Calculated properties

With LDA, we obtain for TiPtPd2 (P4/mmm) (remark: without LO-TO splitting) a highest Γ-point phonon frequency of 221 cm⁻¹. Calculations on K2NbO3F (I4mm) with GGA-PBEsol (remark: without LO-TO splitting) yield a highest Γ-point phonon frequency of 781 cm⁻¹.